* rhombohedral Na₂ScInI₆ [R3, #146]: r²SCAN CBM effective mass 1.29 m0
* tetragonal TiNi₄ [I4/m, #87]: optB88-vdW (remark: doubtful: it includes the strain energy of another functional's geometry) heat of formation -0.32 eV atom⁻¹